Simulation summary

compound & symmetry & system & theory & remark & result \\
\hline
B replacing the dangling-bond Si (backed by two Si and one O) near Al₂O₃ on Si(001) & - & 0.6 Å into the silicon from its upper (001) interface with Al₂O₃ (interface 1) & HSE06 & one site in one model & net spin moment (charge state 0) 0.00 μB; length of the B atom's shortest bond, to O (charge state 0) 1.355 Å; intrinsic atomic orbital (IAO) charge of the B atom (charge state 0) 0.04 e \\
bare GaSb(110) surface & - & reaction AsH2C(CH3)3(g) → AsHC(CH3)3* + H* (dissociative adsorption; AsHC(CH3)3 goes to the Ga atom and H to the Sb atom) at two bonded surface atoms (bare Ga and bare Sb), 1.58 nm² supercell & RPBE//r2SCAN+rVV10 & r2SCAN+rVV10 missed its lab check on barriers & activation barrier (from the adsorbed state) 1.21 eV; transition-state energy (relative to the separated reactants) 1.16 eV; reverse barrier 0.94 eV \\
gas-phase reaction CuCp(PMe3) → CuCp + PMe3 & - & - & a collision-limit estimate on r2SCAN-D4//PBE0-D3(BJ) & not checked against measurements & log10 of an upper bound on the high-pressure rate constant in s⁻¹ (200 °C) -10.7; log10 of an upper bound on the high-pressure rate constant in s⁻¹ (300 °C) -5.7; log10 of an upper bound on the high-pressure rate constant in s⁻¹ (400 °C) -2.3 \\
amorphous In-Ga-Zn oxide (In:Ga:Zn = 2:1:3) & - & O atom (bonded to 1 In and 3 Zn; 2.78 Å from the defect) at interstitial H (charge +1; as a hydroxyl; nearest metals Zn at 2.2 Å, Zn at 2.4 Å, Zn at 2.4 Å, Zn at 2.5 Å and Zn at 3.2 Å) & r²SCAN & such values missed their lab check; a learned potential made the glass; includes a lasting rearrangement of the glass; the sign means little, as η is near 1 & quadrupole coupling C_Q of ¹⁷O -1.96 MHz; field-gradient asymmetry η 0.92 \\
gaseous GeF(hmds) & - & name: (bis(trimethylsilyl)amido)fluorogermanium & B2GP-PLYP-D3(BJ)//ωB97X-D3(BJ) & not checked against measurements & vertical ionization energy 9.28 eV; adiabatic ionization energy 8.47 eV; vertical electron affinity 0.19 eV; adiabatic electron affinity 0.63 eV; anion vertical detachment energy 1.18 eV \\
ordered Hf₀.₅Zr₀.₅O₂ & Pc & interstitial nitrogen, spin magnetic moments of 0 and 1 μB in charge states +3 and +2, respectively, metastable in charge state +2 & HISS & - & mass-weighted displacement ΔQ between the charge states (+3/+2) 6.73 amu^½ Å; largest displacement of an atom between the charge states (+3/+2) 1.03 Å \\
NH₂/NH-terminated β-Si₃N₄(0001) (6.0 and 6.0 nm⁻², respectively) & - & reaction N-W(NtBu)2(NMe2)* + N2H4 → N-W(NtBu)2(NHNH2)* + HNMe2 (co-reactant's ligand exchange; following N-H* + W(NtBu)2(NMe2)2 → N-W(NtBu)2(NMe2)* + HNMe2; the grafted W is bonded to one NH of the surface), cell area 1.50 nm² & HSE06-D3(BJ)//r2SCAN+rVV10 & not checked against measurements & adsorption energy before reaction (negative if bound) -0.49 eV; reaction energy (from the separated reactants to the separated products) 0.10 eV; reaction energy (from the separated reactants to the separated products, at the best site found) -0.02 eV; reaction energy (from the separated reactants to the adsorbed products, before desorption) -0.19 eV; desorption energy of the gaseous product 0.29 eV \\
Zn on Ru's site in amorphous Ru50Zr50 & - & mean over sites & r²SCAN & this method missed its lab check; a learned potential made the glass; some hops differ from the host atom's; sites were chosen for an easy hop of the host's atom & activation energy of the vacancy hop relative to Ru's own (barrier difference less binding) 0.19 eV \\
SiH₃CH₃* → SiH₂CH₃* + H* on CoSi₂(111), Si-terminated, 3.6 CO nm⁻² precoverage & - & supercell area of 1.12 nm² & optB88-vdW//rev-vdW-DF2 & the same calculation in rev-vdW-DF2 missed its lab check on clean surfaces' barriers; any barrier to entering the layer is left out & energy of the transition state relative to the gas-phase reactant 0.23 eV \\
atomic Si adsorbed on Si-terminated NbSi2(10-12) precovered with 9.8 C per nm² & - & supercell area of 1.53 nm² & rev-vdW-DF2 & the surface itself rearranges; the layer rearranges into a lower form than its reference; an adsorbed state may be short-lived; the layer has a lower arrangement that the search missed; the search may have missed a lower arrangement of the layer; may include a further rebuilding of the surface; the layer is metastable & shortest bond from adsorbate Si to surface Si 2.34 Å; shortest bond from adsorbate Si to surface Nb 2.92 Å \\
amorphous oxide of Ga and Zn in the atomic ratio 2:1 & - & Zn atom (bonded to 4 O; 3.97 Å from the defect) at interstitial H (charge -1; as H on metal; nearest metals Ga at 1.6 Å, Zn at 1.8 Å, Zn at 3.0 Å, Ga at 3.4 Å and Ga at 3.4 Å) & r²SCAN & not checked against measurements; a learned potential made the glass; usually not the lowest form at this charge; without the cell's charged background, about 0.2 eV higher per unit of positive charge; with the core hole its sign may differ & initial-state Zn 1s binding-energy shift (relative to its element's mean in the defect-free film) -0.19 eV; initial-state Zn 1s binding-energy shift (relative to the same atom without the defect) -0.03 eV \\
c-Si & - & gallium at a substitutional site neighboring interstitial nickel, charge 0, spin 1/2, about Cs symmetry, nucleus: Ni with 5 Si at 2.31 to 2.36 Å and 1 Ga at 2.37 Å, part of the defect and with the most spin & DD-PBE0 on HSE06 geometries & transition-metal guests' couplings missed their lab check; the orbital term is left out, and may be large & axial ⁶¹Ni hyperfine coupling b (A∥ = a + 2b) 25.0 MHz \\
a single Nb adatom on Pt(100) & - & - & transition-state theory on PBEsol with r2SCAN+rVV10's prefactor & the same calculation in r2SCAN+rVV10 missed its lab check on barriers; the adatom is metastable, as it's lower once it enters or rearranges the surface & rate per path of hopping in the easiest direction (25 °C) 4.5e-19 s⁻¹; rate per path of hopping in the easiest direction (100 °C) 7.3e-13 s⁻¹; rate per path of hopping in the easiest direction (250 °C) 8.6e-06 s⁻¹; rate per path of hopping in the easiest direction (400 °C) 0.071 s⁻¹ \\
Ru(0001) (clean) & - & band of the C-H stretch of CH bonded to two C and Ru (the lower in wavenumber of 2 such; 2 modes per cell) at the reacting site after the step aniline → NHPh* + H* (aniline dissociates at a bond to H), 1.0 nm² surface cell & r2SCAN+rVV10 & not checked against measurements; the product may have lower forms & infrared intensity (per cell, field normal to the surface) 0.1 km/mol \\
BF₂-OSi(OH)₃ + H₂F₃⁻ reaction in water (B–O cleavage, borosilicate glass cluster model) & - & 3 additional explicit water molecules, 1 M etchant, associative mechanism & LC-ωPBE-D3(BJ)/SMD//B3LYP-D4 & this method missed its lab check; no saddle was found, so a constrained structure stands in for it & Gibbs energy of the first transition state relative to the separated reactants (B-O forms and 2 H transfers, 25 °C) 17.3 kJ/mol \\
the Si vacancy on Mo/Si-terminated C11b MoSi2(103) & - & ideal cut & r2SCAN + transition-state theory with r2SCAN vibrations & this method missed its lab check on pure metals' adatoms; may include the magnetism of the slab's underside; uses lower magnetic states in which it wasn't relaxed; this ideal face wouldn't be stable in equilibrium; may not be converged with the cell's size & log10 of the surface mass-transport diffusivity δD in cm³/s at 100 °C (across [010], stoichiometric crystal) -51.4; log10 of the surface mass-transport diffusivity δD in cm³/s at 300 °C (across [010], stoichiometric crystal) -36.6; log10 of the surface mass-transport diffusivity δD in cm³/s at 400 °C (across [010], stoichiometric crystal) -32.5 \\
rutile SnO2 & P42/mnm & Sb on Sn's site next to Zn on Sn's site, in its lowest form at each charge & HSEsol & the supercell may bias an open shell's anisotropy; not checked against measurements & slope of the formation energy with tensile biaxial strain in the (001) plane (charge +1, Fermi level at the valence band top) 13 meV/%; slope of the formation energy with tensile strain under uniaxial stress along [100] (charge +1, Fermi level at the valence band top, minimum over orientations) -3 meV/%; slope of the formation energy with tensile strain under uniaxial stress along [100] (charge +1, Fermi level at the valence band top, maximum over orientations) 9 meV/% \\
Co₃₅W₆₅ with an amorphous structure & - & liquid-quenched, initial magnetic moments all aligned & LDA on PBEsol geometries & not fully relaxed; a learned potential made the glass & density of states at the Fermi level 0.98 states/(eV atom) \\
Zn₂SnO₄ (P₄₁₂₂), with 25% of Sn replaced by W (3.1 × 10^21 cm^-3) & - & periodic charge-neutral doping, pristine r2SCAN lattice constants, SOC not included & HSE06 on r2SCAN geometries & not checked against measurements & share of the conduction band edge on W 4.3 %; spin splitting of the conduction band edge (minority minus majority) 0.012 eV \\
CH₃CHOH(ads) on CH₂CHCH₂-precovered Ir(111) with a CH₂CHCH₂ areal density of 2.9 × 10^14 cm⁻² & - & supercell area of 1.03 nm² & optB88-vdW//rev-vdW-DF2 & the same calculation in rev-vdW-DF2 missed its lab check on clean surfaces & formation energy (against CH4(g), H2O(g) and H2(g)) 1.40 eV; change in adsorption energy from the clean surface (positive if weaker) 0.29 eV \\
amorphous indium gallium zinc oxide with an atomic ratio of In:Ga:Zn = 3:1:1 & - & O atom (bonded to 3 In and 1 Ga at 2.00 to 2.31 Å), no defects, quench #7 & LAK on r2SCAN geometries & such values missed their lab check; a learned potential made the glass & quadrupole coupling C_Q of ¹⁷O -1.89 MHz \\
O vacancy holding one H in amorphous In-Sb oxide (In:Sb = 5:1) & - & - & r²SCAN & a learned potential made the glass; not checked against measurements & standard deviation over sites of the reaction energy per H of filling the vacancy from H2 gas (charge 0 when empty and +1 when filled, Fermi level at the conduction band minimum) 0.21 eV; standard deviation over sites of the reaction energy per H of filling the vacancy from H2 gas (charge +2 when empty and +1 when filled, Fermi level at the conduction band minimum) 0.57 eV \\
Mg/Ti co-substituted AlN in the layered hexagonal phase, kept flat, with cation-site fractions of 8.33% and 8.33%, respectively & - & in-plane lattice fixed to that of wurtzite (0001) at +2% biaxial strain, one Al₄₀Mg₄Ti₄N₄₈ special quasirandom structure & HSE06 on r2SCAN+rVV10 geometries & not checked against measurements & energy relative to the wurtzite film 182.2 meV per formula unit \\
ligand-exchange intermediate for ReCl₅(g) + AlH(CH₃)₂(g) → ReHCl₄(g) + Al(CH₃)₂Cl(g) & - & triplet, with both the old and the new bonds, off the path & PBE0-D3(BJ)//ωB97X-D3(BJ) & not checked against measurements; strong spin-orbit coupling is left out & enthalpy at 298 K relative to the separated reactants -165.3 kJ/mol \\
Pca2₁ HfO₂ with 6.25% Ba on cation sites, compensated by vacancies on 3.12% of O sites & - & biaxially strained (0%) (111) film, one Hf₃₀Ba₂O₆₂ special quasi-random supercell, monodomain state, direction 1 the long axis and direction 3 the polar axis, with P measured from fluorite & r²SCAN & not checked against measurements & elastic constant C44 90 GPa; elastic constant C55 76 GPa; elastic constant C66 106 GPa \\
zinc-blende GaP & F-43m & Li on Ga's site, charge -1, spin 1/2, about C3v symmetry, nucleus: P with 3 Ga at 2.31 to 2.33 Å and 1 Li at 2.33 Å, 3.94 Å from the atom with the most spin, mean of 3 alike & HSE06 & - & net spin on the atom (in its Voronoi cell) 0.033 electrons; net s spin on the atom (in its PAW sphere) 0.002 electrons; net p spin on the atom (in its PAW sphere) 0.020 electrons \\
F diffusion in Mo toward the stepped (321) surface & - & θ_F = 10.8 nm⁻² (6 atoms/cell), least-bound atom, IS: lowest minimum at depth 2.15–4.3 Å, FS: lowest subsurface minimum at depth ≤ 2.15 Å, rest of the adlayer still adsorbed & BEEF-vdW on rescaled rev-vdW-DF2 geometries & not checked against measurements & overall barrier (without zero-point energy) 0.27 eV \\
RhH(CO)₃ + GeH₄ → RhH₂(GeH₃)(CO)₃ (gas phase, oxidative addition) & - & - & ωB97X-D3(BJ) & - & Ge-H distance (broken bond, in the product) 2.54 Å; Ge-H Mayer bond order (broken bond, in the product) 0.07; Rh-Ge distance (new bond in the product) 2.44 Å; Rh-Ge Mayer bond order (new bond in the product) 0.78; Rh-H distance (new bond in the product) 1.58 Å; Rh-H Mayer bond order (new bond in the product) 0.81 \\
hydroxylated monoclinic ZrO2(-111), with 4.5 bridging OH per nm² & - & Al atom (bonded to 3 Cl, and to 2 O of the surface) of intact adsorbed AlCl3, coverage 0.75 per nm² & r2SCAN ΔSCF on r2SCAN+rVV10 geometries & its lab check passed, but had no case like this; its calibration, in a metal, may not carry over; a bond of the surface opens & core-level Al 2p3/2 binding energy (from the vacuum level of the adsorbate-free surface, calibrated to one measured line) 79.29 eV \\
single Fe adatom at a close-packed step on the Au(100) surface & - & - & transition-state theory on RPBE with r2SCAN+rVV10's prefactor & the same calculation in r2SCAN+rVV10 missed its lab check on barriers; the prefactor is assumed, and may be tenfold off; only a scale, as the barrier is under 3 kT & rate per path of descending the step by exchange (250 °C) 2.8e+11 s⁻¹; rate per path of descending the step by exchange (400 °C) 5.3e+11 s⁻¹ \\
bixbyite-structure In₂O₃(111) fluorinated to 3.4 F per nm² & - & reaction In* + 3 F* + 2 CH3OH(g) → In vacancy + InF(OCH3)2(g) + 2 HF(g) at a top In atom (originally bonded to 3 O and 3 F), 1.78 nm² supercell & HSE06-D3(BJ)//r2SCAN+rVV10 & r2SCAN+rVV10 missed its lab check on which materials etch & overall reaction energy per atom removed 6.76 eV \\
O interstitial defect in amorphous InGaZnO₄, cooling rate = 270 K/ps & - & site whose q = 0 relaxed structure is a peroxide, cation distances 1.94 Å (Zn) and 1.98 Å (Zn) for one O, 1.93 Å (Zn) and 2.15 Å (In) for the other & r²SCAN & a learned potential made the glass; not checked against measurements, and a related check on crystals missed; one site in one model; includes a lasting rearrangement of the glass & transition level above valence band (0/-2) 0.49 eV \\